First-principles data

Crystal, Space group, Case, Functional, Remark, Result
Ca3Pd9B2Sn, "P-3m1, trigonal", "point defect Cd_Ca (12-fold site), substitution level 1/6", HSE06, -, density of states within about 0.4 eV of the Fermi level 0.267 states/eV per atom
intermetallic ScCoCuSn, "F-43m, cubic", -, HISS, -, density of states within about 0.4 eV of the Fermi level 0.510 states/eV per atom
yttrium ruthenium phosphide (YRu6P4), "P-6m2, hexagonal", "point defect V_P^{×} (6-fold site), 33-atom supercell", PBEsol, "doubtful: the average over energy may be far from the value at the Fermi level itself, and can even change the other way", density of states within about 0.4 eV of the Fermi level 0.606 states/eV per atom
Ir8Pt, I4/mmm, -, HSE06, -, density of states within about 0.4 eV of the Fermi level 0.769 states/eV per atom
A15 Cr3Ge, -, "point defect Pb_Ge, substitution level 1/8", PBEsol, -, density of states within about 0.4 eV of the Fermi level 0.785 states/eV per atom
intermetallic WMoAl10, "P312, trigonal", "point defect V_Al^{×} (site 1 of 5), 36-atom supercell", PBEsol, "doubtful: the average over energy may be far from the value at the Fermi level itself, and can even change the other way", density of states within about 0.4 eV of the Fermi level 0.330 states/eV per atom
intermetallic WIrRh2, "Amm2, orthorhombic", "point defect Mo_W (site 2 of 2), substitution level 1/8", HSE06, -, density of states within about 0.4 eV of the Fermi level 0.512 states/eV per atom
gamma-VH2, "Fm-3m, cubic", "point defect v_H^{×}, 24-atom supercell", r2SCAN, -, density of states within about 0.4 eV of the Fermi level 0.497 states/eV per atom
TiNbCAs, "P6_3mc, hexagonal", -, rVV10, -, density of states within about 0.4 eV of the Fermi level 0.319 states/eV per atom
MnCoAl12, Amm2, -, r2SCAN+rVV10, -, density of states within about 0.4 eV of the Fermi level 0.320 states/eV per atom
Nb5VIrAu, Pmm2, -, SOGGA, -, density of states within about 0.4 eV of the Fermi level 0.962 states/eV per atom; energy of mixing from V6IrAu and Nb6IrAu in the Pm-3 structure 27.33 meV/atom
intermetallic Zr5TaZn4, "P4/mmm, tetragonal", "point defect V_Zn^{×} (next to 1 Ta, 5 Zn and 8 Zr), 40-atom supercell", r2SCAN, -, density of states within about 0.4 eV of the Fermi level 0.751 states/eV per atom